Simulation summary

Ga-Zn-O in the amorphous phase (Ga:Zn at. ratio 2:1), Ga atom (bonded to 4 O; 3.43 Å from the defect) at an O vacancy holding one H (charge -1; as H on metal; the missing O was bonded to 3 Ga; nearest metals Ga at 1.6 Å, Ga at 1.7 Å, Ga at 2.2 Å, Zn at 3.3 Å and Ga at 3.5 Å)
functional: r2SCAN meta-GGA
remark: not checked against measurements; a learned potential made the glass; metals trap two of the electrons; without the cell's charged background, about 0.2 eV higher per unit of positive charge; with the core hole its sign may differ
initial-state chemical shift of the Ga 1s binding energy from its mean in the defect-free film: -0.19 eV
initial-state Ga 1s core-level binding energy shift relative to the same atom in the defect-free structure: 0.07 eV

ditungsten nitride (I4_1/amd, tetragonal), freestanding 0.75 nm thick membrane with (101) surface orientation, made, 12 layers of atoms, both sides ending in W and cut 0.94 Å out from the next N/W plane
functional: r2SCAN meta-GGA
remark: magnetic here, unlike the bulk, perhaps spuriously; functionals differ widely on its moments; another spin state competes
Fermi-level DOS per atom: 0.443 states/(eV atom)

surface reaction AlI3(ads) → AlI2(ads) + I(ads) on Al/Sc-terminated Al3Sc(111) initially covered with 7.7 Br adatoms per nm², periodic surface cell of 1.16 square nanometres
functional: harmonic transition-state theory on rev-vdW-DF2
remark: this method missed its lab check on clean surfaces' barriers; may be too fast, as any rise to the separated fragments isn't counted
log₁₀ of the forward rate constant kf (s⁻¹) at 200 °C: -3.9
log₁₀ of the forward rate constant kf (s⁻¹) at 300 °C: -1.1
log₁₀ of the forward rate constant kf (s⁻¹) at 400 °C: 0.9
log10 of the reactive sticking coefficient at 300 °C, neglecting site blocking by the layer: -12.7

reaction SiI3* → SiI2* + I* on Ni-terminated δ-Ni2Si(100) (axes b < a < c) precovered with 13.4 Si per nm², periodic surface cell of 1.05 square nanometres
functional: r2SCAN+rVV10//rev-vdW-DF2
remark: the same calculation in rev-vdW-DF2 missed its lab check on clean surfaces' barriers; the surface itself rearranges
activation energy from the adsorbed reactant: 0.64 eV
reverse activation energy relative to the separately adsorbed products: 1.30 eV

W (Im-3m), Nb migration by the vacancy mechanism, path: the lowest for long-range travel, on W's site, paired with a vacancy of W
functional: DFT (PBEsol)
remark: this method missed its lab check
lowest eigenvalue of the saddle-point elastic dipole tensor relative to the orientation-averaged ground state (positive for lattice expansion): -4.9 eV
middle eigenvalue of ΔP = P_saddle − ⟨P_ground state⟩, with ⟨ ⟩ the average over orientations (positive for lattice expansion): 4.1 eV
maximum eigenvalue of the elastic dipole difference P_saddle − ⟨Pgs⟩, with ⟨ ⟩ the average over orientations (positive = expansive): 4.6 eV

single Nb atom adsorbed on Au(111)
functional: r2SCAN+rVV10
remark: this method missed its lab check on barriers; the adatom is metastable, as it's lower once it enters or rearranges the surface
hopping barrier along the easiest diffusion direction: 0.031 eV
activation barrier for atomic exchange between the adatom and the surface layer: 0.253 eV

In-Zn-O in the amorphous phase (In:Zn at. ratio 1:2), Zn atom (bonded to 4 O; 3.41 Å from the defect) at an O vacancy holding two H (charge 0; as two H on metals; the missing O was bonded to 1 In and 3 Zn; nearest metals Zn at 1.9 Å, Zn at 2.0 Å, In at 2.1 Å, Zn at 2.7 Å and Zn at 2.9 Å)
functional: HSE06 on r2SCAN geometries
remark: such values missed their lab check; a learned potential made the glass
⁶⁷Zn quadrupole coupling constant (C_Q): 20.0 MHz

surface reaction Si3H8_ad → SiH3SiHSiH3_ad + H_ad on Si-terminated MoSi2(112) (tetragonal phase) in the presence of 6.5 coadsorbed Br per nm², periodic surface cell of 1.24 square nanometres
functional: r2SCAN+rVV10//rev-vdW-DF2
remark: the same calculation in rev-vdW-DF2 missed its lab check on clean surfaces' barriers; the surface itself rearranges; the layer has a lower arrangement that the search missed; the layer rearranges into a higher form than its reference, and a lower one may exist
activation energy from the adsorbed reactant: 1.20 eV

SiO2 over Si3N4, Si atom (bonded to 4 N at 1.69 to 1.94 Å; 2.7 Å from the defect's centre; 6.4 Å into the amorphous Si3N4 from the other interface) at an N vacancy (charge +1; 6.2 Å into the amorphous Si3N4 from the interface) in a stack
functional: HSE06 hybrid DFT
remark: one small model of the interface
ground-state IAO charge of Si: 1.44 e

the reaction Ru(cyclo[CH2CHCHCHCHCH])* → Ru* + cyclo[CH2CHCHCHCHCH]* on Ru(10-11)
functional: harmonic transition-state theory on optB88-vdW//rev-vdW-DF2
remark: the same calculation in rev-vdW-DF2 missed its lab check on barriers; an adsorbate's ring lies on the surface, and has nearly left its metal; the barrier may be too low, as DFT didn't follow the whole path
log₁₀ of the forward rate constant kf (s⁻¹) at 200 °C: 6.7
log₁₀ of the forward rate constant kf (s⁻¹) at 300 °C: 7.8
log₁₀ of the forward rate constant kf (s⁻¹) at 400 °C: 8.6

amorphous Ga-Zn oxide (Ga:Zn = 1:2), Zn atom (bonded to 4 O; 3.60 Å from the defect) at interstitial H (charge -1; as H on metal; nearest metals Ga at 1.7 Å, Zn at 1.7 Å, Ga at 2.6 Å, Zn at 2.9 Å and Zn at 3.3 Å)
functional: r2SCAN meta-GGA
remark: not checked against measurements; a learned potential made the glass; usually not the lowest form at this charge; without the cell's charged background, about 0.2 eV higher per unit of positive charge; with the core hole its sign may differ
initial-state chemical shift of the Zn 1s binding energy from its mean in the defect-free film: -0.02 eV
initial-state Zn 1s core-level binding energy shift relative to the same atom in the defect-free structure: 0.06 eV

a-InGaZnO4, Zn atom (bonded to 4 O; 3.80 Å from the defect) at an O vacancy with one H 2.2 Å away (charge -1; as H on metal; the missing O was bonded to 1 In, 1 Ga and 1 Zn; the metals nearest to the vacant site are In at 1.6 Å, Ga at 1.7 Å, Zn at 2.5 Å, Zn at 2.7 Å and Ga at 3.7 Å)
functional: HSE06 on r2SCAN geometries
remark: such values missed their lab check; a learned potential made the glass; metals trap two of the electrons, and in HSE06 such forms are almost never as stable as charge +1
⁶⁷Zn quadrupole coupling constant (C_Q): 21.2 MHz

a Si dangling bond (backed by two Si and one O) near the interface of HfO2 on Si(001), 0.6 Å into the Si from interface 2, the lower (001) face of Si against HfO2, total charge 0, reaction: Si• + H2O → Si-OH + H
functional: HISS
remark: one path at one site in one model; the released atom ends up bonded, not free; an end point may not be fully relaxed; the path dips below its start; not checked against measurements
total-energy change from initial to final state: -0.40 eV

In-Ga-O in the amorphous phase (In:Ga at. ratio 2:1), O atom (bonded to 2 In and 1 Ga; 2.65 Å from the defect) at an O vacancy (charge +2; the missing O was bonded to 1 In and 2 Ga; nearest metals Ga at 2.1 Å, In at 2.2 Å, Ga at 2.6 Å, Ga at 2.8 Å and In at 3.6 Å)
functional: r2SCAN meta-GGA
remark: not checked against measurements; a learned potential made the glass; includes a lasting rearrangement of the glass; without the cell's charged background, about 0.2 eV higher per unit of positive charge; with the core hole its sign may differ
initial-state chemical shift of the O 1s binding energy from its mean in the defect-free film: -0.10 eV
initial-state O 1s core-level binding energy shift relative to the same atom in the defect-free structure: 0.46 eV

hafnium silicate (I4_1/amd, tetragonal), complex of a substitutional N impurity at the O site and a substitutional N impurity at the O site, charge -1, spin 1/2, about C1 symmetry, nucleus: O with 1 Si at 1.63 Å and 2 Hf at 2.12 to 2.25 Å, 2.81 Å from the atom with the most spin
functional: r2SCAN on HSE06 geometries
remark: this charge is never the stable one; in a test radical the isotropic part was over 25% off the all-electron value
isotropic ¹⁷O HFCC: -4.16 MHz
axial component of the ¹⁷O hyperfine tensor, (A∥ − A_iso)/2: -3.15 MHz

silicon (100)-(2×1) surface, dimer dangling bonds each saturated by one H, reaction Si-H* + MnCp2 → Si-Mn(C5H5)* + CpH (ligand exchange on a hydrogen-ended surface), 1.18 nm² simulation cell
functional: r2SCAN+rVV10
ZPE shift of the initial-state adsorption energy (before reaction): 0.07 eV
ZPE correction to the reaction energy, separated reactants → separated products: 0.07 eV